DFT results

Crystal; Symmetry; Functional; Result
TaW; P4/nmm; DFT (r2SCAN); "states at Fermi level with spin-orbit coupling 0.66 per eV per atom; cohesive energy with spin-orbit coupling 7.64 eV/atom"
AmO2F2; R-3m; r2SCAN+rVV10; hole mass (in the ab plane) 11 m_e
Ba3Pd2Ag4; C2/m; DFT (r2SCAN); "colour CIELAB (L*) 74; colour CIELAB (a*) 1; colour CIELAB (b*) 5; colour CIELAB (C*) 5"
antiperovskite Mn3ZnN; -; DFT (r2SCAN); "quadrupole coupling size (Zn) 0.895 MHz; highest NQR line (Zn) 0.269 MHz; field gradient Vzz (N) 1.09 ×10²¹ V/m²; field gradient's asymmetry (N) 0.00; quadrupole coupling size (N) 0.537 MHz; highest NQR line (N) 0.403 MHz"
Sr4Ga3Sn; Pmm2; DFT (r2SCAN); theoretical band gap 0.00 eV
Hf2Cd; I4/mmm; DFT (r2SCAN); "field gradient Vzz (Hf) -0.92 ×10²¹ V/m²; field gradient's asymmetry (Hf) 0.00; quadrupole coupling size (Hf) 74.7 MHz; highest NQR line (Hf) 16.0 MHz; field gradient Vzz (Cd) -12.0 ×10²¹ V/m²; field gradient's asymmetry (Cd) 0.00"
HfTa2B4; Immm; DFT (r2SCAN); volume 10.6 Å³/atom
Sc2BiAs; P63/mmc; DFT (r2SCAN); "unscreened plasma energy of free electrons 2.68 eV; least unscreened plasma energy over polarisations 2.13 eV; lowest plasmon 16.25 eV; sunlight absorbed by an opaque piece 56 %; daylight through a 10 nm film 27 %; width of hyperbolic range 0.00 eV"
Sr6BiAl(BO3)6; R-3; DFT (r2SCAN); r2SCAN gap without the coupling 4.77 eV
BaSrPb2Br8; Pmmm; r2SCAN+rVV10; distance to the next valence band 0.00 eV
UFe3B2; P6/mmm; DFT (r2SCAN); "absorption of a small sphere in water (400 to 700 nm) 12 μm²/μm³; absorption of a small sphere in water (700 to 1350 nm) 4.0 μm²/μm³"
BaAu6Bi2; Immm; r2SCAN+rVV10; "interband ε2 (0.5 eV) 42; interband ε2 (0.75 eV) 32; interband ε2 (1 eV) 28; interband ε2 (1.25 eV) 24; interband ε2 (1.5 eV) 24; interband ε2 (2 eV) 24"